DFT-r2SCAN run on In4GaN2As3 (Cm) finished: volume = 21.3 Å³ per atom
SevenNet-l3i5 (machine-learned potential) run on MnFe6Co (P4/mmm) finished: volume = 11.4 Å³ per atom
rev-vdW-DF2 run on ordered Hf0.2Zr0.8SeTe (P3m1) finished: volume = 27.5 Å³ per atom
DFT-r2SCAN run on PuPt2Si2 (P4/nmm), +1% biaxial strain in the (001) plane (remark: not the ground state) finished: volume = 17.7 Å³ per atom
rev-vdW-DF2 run on ε-tellurium(IV) iodide, +1.2% biaxial strain in the (001) plane finished: volume = 42.3 Å³ per atom
PET-OMAD-S (machine-learned potential) run on NiTaNb2W4 (C2/m) finished: volume = 15.8 Å³ per atom
DFT-r2SCAN run on TaMn2Ga (Fm-3m) finished: volume = 14.5 Å³ per atom
DFT-r2SCAN run on sodium bismuth disulfide (Pm) finished: volume = 24.0 Å³ per atom
DFT-r2SCAN run on CoRh3Bi4S4 (R3) finished: volume = 19.2 Å³ per atom
PET-OMat-S (machine-learned potential) run on rhombohedral UCaO4 finished: volume = 13.0 Å³ per atom
DFT-PBEsol run on Pd8Ni3Pt (P1), +1.6% uniaxial strain along [100] finished: volume = 13.8 Å³ per atom
DFT-r2SCAN run on K4Na2SbBi (P-6m2) finished: volume = 38.4 Å³ per atom
PET-MAD-S 1.6 (machine-learned potential) run on Sn3ZnSe4 (R-3m) finished: volume = 25.0 Å³ per atom
DFT-r2SCAN run on Pt4Cu3Al (I4/mmm) finished: volume = 13.6 Å³ per atom
DFT-r2SCAN run on Nb2RuAg3 (P63/mmc) finished: volume = 17.2 Å³ per atom
SOGGA11 run on AuCuSe (Cmcm) finished: volume = 20.2 Å³ per atom